Calculated properties

r2SCAN+rVV10 predicts that a surface Si atom (bonded to 3 Si, and to Sb of the adsorbate; level with the adsorbate-free surface's top heavy atom) beside the adsorbed product of the step Si-H* + SbCl3 → Si-SbCl2* + HCl on H/Si(100)-(2×1) (1 ML, one H per dimer atom) (coverage 0.85 per nm²) (remark: the product may have lower forms) has a length of the shortest silicon–silicon bond of 2.35 Å, a longest Si-Si bond distance of 2.41 Å and a d(Si–Sb_ads) of 2.63 Å.